Computed values

Crystal & Space group & Functional & Result \\
\hline
Fe8VZr3 & R3m, no. 160 & DFT (r2SCAN) & states at the Fermi level 0.82 per eV per atom \\
SrIrCl6 & C2/m & r²SCAN+rVV10 & net magnetic moment 0.12 μB/atom \\